Simulation summary

LDA on PBEsol geometries run on tetragonal titanium trialuminide (Al3Ti) (I4/mmm), random distribution of Cl on the Al sublattice, D022 structure, 6.2 per 100 lattice sites, or 8% of the Al sites finished: DOS at EF = 0.45 states/(eV atom)
rev-vdW-DF2 on r2SCAN+rVV10 geometries run on vitreous As2Se3, one CO molecule, at one cell's lowest site, centred 3.26 Å from the nearest atom of the undisturbed glass, closest contact O to Se 3.35 Å (remark: not checked against measurements; a learned potential made the glass) finished: solution energy (relative to the free gas, negative if bound) = -0.22 eV
HSE06 run on w-aluminum nitride, substitutional Be impurity at the Al site, charge 0, spin 1/2, about C3v symmetry, nucleus: N with 3 Al at 1.88 to 1.89 Å, with the most spin finished: p contribution to the site's PAW-sphere spin magnetisation = 0.489 electrons
PBEsol run on surface-hydroxylated α-Al2O3(0001) with bridge-bonded OH at an areal density of 15.3 nm⁻², band of the Si-O stretch of O bonded to two Al and Si (mixed with the bend of OH bonded to two Al; skeletal bend at Si bonded to three C and O; one mode per cell) at the reacting site before the step O-SiMe3* + Al2Me6 → O-Al2Me5* + SiMe4 (earlier: SiMe3(NMe2) binds at O-H and loses NMe2 as HNMe2), 1.4 nm² cell finished: avg. bond length (stretching bonds) = 1.662 angstrom
r2SCAN with a full core hole run on amorphous In-Ga-Zn-O (In:Ga:Zn = 4:2:3), hydroxyl's O at interstitial H (charge +1) (remark: such values missed their lab check; a learned potential made the glass; some sites aren't minima in HSE06; some sites include a lasting rearrangement of the glass) finished: mean O K-edge centroid energy for 24 sites (528–548 eV window, 1 eV broadening, calibrated against the experimental ZnO peak) = 539.35 eV, O K-edge absorption centroid (528–548 eV, 1 eV broadening, calibrated to the measured ZnO peak, minimum over 24 sites) = 538.97 eV, highest O K-edge XAS centroid among 24 sites (528–548 eV window, 1 eV broadening, aligned to the experimental peak of ZnO) = 539.71 eV, 1σ of the O K-edge XANES centroid (N = 24 sites) = 0.20 eV, centre of gravity of the oxygen K-edge absorption spectrum in the range 528–548 eV (broadened by 1 eV, calibrated to the experimental ZnO peak), mean for the 6 sites with 2 In and 1 Zn nearest neighbours = 539.47 eV
HSE06-D3(BJ)//r2SCAN+rVV10 run on OH-terminated amorphous SiO2 (4.1 OH nm⁻²), reaction O-H* + O-SnMe3* → (O)2SnMe2* + CH4 (later ligand exchange; following O-H* + SnMe4 → O-SnMe3* + CH4; the grafted Sn is bonded to one O of the surface), 1.45 nm² cell (remark: r2SCAN+rVV10 missed its lab check on barriers; may be largely strain; one patch of a glass that a learned potential made) finished: activation energy = 1.52 eV, reverse energy barrier from the product state before desorption = 1.91 eV
PBEsol + non-self-consistent spin-orbit coupling on rescaled r2SCAN geometries run on cubic OsAl (Pm-3m), freestanding 0.75-nm-thick (100)-oriented thin film, 5 atomic layers, both faces Al-terminated finished: DOS at EF = 0.257 states/(eV atom)
RPBE//r2SCAN+rVV10 run on clean (110) surface of GaAs following HCl adsorption to a coverage of 2.2 molecules/nm², removal of one surface atom as GaCl3(g), 1.35 nm² cell (remark: not checked against measurements; an upper bound) finished: removal energy at the easiest site found, with any ligands taken from the surface = 1.76 eV
harmonic transition-state theory on optB88-vdW//rev-vdW-DF2 run on the reaction ScCp3* + H* → ScCp2* + CpH* on Sc/Si-terminated ScSi(010) (axes c < a < b) (remark: the same calculation in rev-vdW-DF2 missed its lab check on barriers; the barrier may be far too high, as the path may not begin at the reactant's lowest pose; only an estimate, as no saddle converged) finished: log10 of the reverse rate constant in s⁻¹ at 300 °C, per site at unit coverages = 5.8
optB88-vdW//rev-vdW-DF2 run on RuH(PF3)2 adsorbate on the Al/Ru-terminated RuAl(110) facet (remark: the same calculation in rev-vdW-DF2 missed its lab check; some starts fell apart, so it may be short-lived) finished: formation energy ΔEf with respect to solid ruthenium and gaseous HF, PH3 and H2 = -5.24 eV
r2SCAN on r2SCAN+rVV10 geometries run on vitreous SnO2, one Ar atom, at one cell's lowest site, centred 2.3 Å from the nearest atom of the undisturbed glass, closest contact Ar to O 2.60 Å (remark: not checked against measurements; a learned potential made the glass) finished: solution energy (relative to the free gas, negative if bound) = 1.36 eV
r2SCAN+rVV10 with HSE06 band edges run on Al4Sb3As (P-43m), Fe on Al's site, an ordered alloy (remark: spin-orbit coupling matters here, and is left out; less sure for a partly filled d or f shell; this method missed its lab check) finished: acceptor ionization energy (1-/0) = 0.82 eV, (1-/0) CTL below the CBM = 0.60 eV